BaZrAs$_2$O$_8$ [C2/m, #12], Sr atom occupying a Ba lattice site, 1-in-4 replacement | N12 | calculated width of the largest electronic gap close to E$_F$: 3.848 eV | calculated occupied-unoccupied gap: 3.848 eV
Sr3Sn2O7 [Cmcm] | PBEsol | calculated width of the largest electronic gap close to E$_F$: 2.451 eV | calculated occupied-unoccupied gap: 2.451 eV
strontium stannate (SrSnO$_3$) [C222$_1$, #20] | DD-r2SCANH | calculated width of the largest electronic gap close to E$_F$: 5.042 eV | calculated occupied-unoccupied gap: 5.042 eV [measured: SrSnO3 (orthorhombic perovskite, Pnma): band gap = 4.27 eV (indirect)]
Ba4Sr2O5N [C2], close pair | r2SCAN (remark: doubtful: the run may have ended in a false, metastable or unconverged electronic or spin state) | calculated width of the largest electronic gap close to E$_F$: 0.507 eV | calculated occupied-unoccupied gap: 0.182 eV
MgZn$_6$O$_7$ [R3, #146] | PBEsol | calculated width of the largest electronic gap close to E$_F$: 0.955 eV | calculated occupied-unoccupied gap: 0.955 eV
aluminium oxide (Al$_2$O$_3$) [P2$_1$/c, #14] | HSE06 | calculated width of the largest electronic gap close to E$_F$: 6.218 eV | calculated occupied-unoccupied gap: 6.218 eV [measured: Al2O3 (phase not stated): band gap = 8.7 eV (approximate value)]
ordered Hg$_{0.25}$Zn$_{0.75}$S [Pm, #6], neutral S vacancy (site 4 of 4), 32 atoms per supercell | HSE06 | calculated width of the largest electronic gap close to E$_F$: 2.837 eV | calculated occupied-unoccupied gap: 2.837 eV
orthorhombic LaGaO3 [Pnma], Y substituting for La, 1 in 8 | GW (G0W0@r2SCAN) | calculated width of the largest electronic gap close to E$_F$: 5.720 eV | calculated occupied-unoccupied gap: 5.720 eV [measured: undoped LaGaO3 (orthorhombic perovskite, Pnma): band gap = 4.4 eV]
Hg$_2$Zn$_6$S$_5$Se$_3$ [R3m, #160], As atom occupying a Se lattice site (site 1 of 3), 1-in-9 replacement | HSE06 | calculated width of the largest electronic gap close to E$_F$: 0.683 eV | calculated occupied-unoccupied gap: 0.000 eV
Be$_2$CdHgTe$_4$ [I$\bar{4}$, #82], neutral Te vacancy, 40 atoms per supercell | DSH | calculated width of the largest electronic gap close to E$_F$: 2.357 eV | calculated occupied-unoccupied gap: 2.357 eV
RbLiCrO$_4$ [P6$_3$, #173], S atom occupying an O lattice site (5-fold site), 1-in-24 replacement | PBEsol | calculated width of the largest electronic gap close to E$_F$: 2.233 eV | calculated occupied-unoccupied gap: 2.233 eV
Cu$_3$VS$_3$Se [R3m, #160] | r2SCAN+rVV10 | calculated width of the largest electronic gap close to E$_F$: 1.105 eV | calculated occupied-unoccupied gap: 1.105 eV
Al$_2$BP$_3$ [Cm, #8], Sn atom occupying an Al lattice site (site 1 of 4), 1-in-24 replacement | HSE06 | calculated width of the largest electronic gap close to E$_F$: 1.612 eV | calculated occupied-unoccupied gap: 0.000 eV
wadsleyite (magnesium orthosilicate), In atom occupying a Mg lattice site (site 1 of 3), 1-in-8 replacement | HSE06 | calculated width of the largest electronic gap close to E$_F$: 4.684 eV | calculated occupied-unoccupied gap: 0.000 eV [measured: undoped Mg2SiO4 (forsterite, Pnma): optical gap = 7.5 eV (single crystal, onset of absorption, possibly excitonic, band gap may be higher, optical transmission)]
Ga$_5$Al$_2$As$_6$Sb [R3m, #160] | HSE06 | calculated width of the largest electronic gap close to E$_F$: 0.646 eV | calculated occupied-unoccupied gap: 0.646 eV
Hf$_2$N$_2$O [I4/mmm, #139], Se atom occupying a N lattice site, 1-in-10 replacement | AM05 | calculated width of the largest electronic gap close to E$_F$: 1.638 eV | calculated occupied-unoccupied gap: 0.000 eV
chalcopyrite silver aluminum diselenide, Li atom occupying an Ag lattice site, 1-in-8 replacement | r2SCAN | calculated width of the largest electronic gap close to E$_F$: 1.949 eV | calculated occupied-unoccupied gap: 1.949 eV [measured: undoped AgAlSe2 (chalcopyrite, I-42d): band gap = 2.55 eV]
Fr$_2$ZnF$_4$ [I4/mmm, #139] | PBEsol | calculated width of the largest electronic gap close to E$_F$: 4.151 eV | calculated occupied-unoccupied gap: 4.151 eV
SrNi2ZnF8 [Cmmm], S substituting for F (next to 2 Ni and 1 Zn), 1 in 32 | DSH | calculated width of the largest electronic gap close to E$_F$: 5.459 eV | calculated occupied-unoccupied gap: 5.459 eV | total spin moment per cell: 17 Bohr magnetons | maximum site-projected spin moment: 1.880 Bohr magnetons
GaSF, sheet | HSE06 | calculated width of the largest electronic gap close to E$_F$: 5.106 eV | calculated occupied-unoccupied gap: 5.106 eV
CdZn$_5$S$_3$Se$_3$ [Cm, #8], neutral Se vacancy (site 2 of 3), 36 atoms per supercell | HSE06 | calculated width of the largest electronic gap close to E$_F$: 2.392 eV | calculated occupied-unoccupied gap: 2.392 eV
CsLiMnTe$_2$ [I$\bar{4}$m2, #119], Ga atom occupying a Mn lattice site, 1-in-5 replacement | r2SCAN (remark: not the ground state) | calculated width of the largest electronic gap close to E$_F$: 0.674 eV | calculated occupied-unoccupied gap: 0.562 eV
ZnC$_4$H$_2$O$_4$ [C2/c, #15] | GW (G0W0@r2SCAN) | calculated width of the largest electronic gap close to E$_F$: 6.524 eV | calculated occupied-unoccupied gap: 6.524 eV
RbLiZnSe$_2$ [I$\bar{4}$m2, #119], neutral antisite Zn on the Li sublattice, 25 atoms per supercell | HSE06 | calculated width of the largest electronic gap close to E$_F$: 2.831 eV | calculated occupied-unoccupied gap: 0.000 eV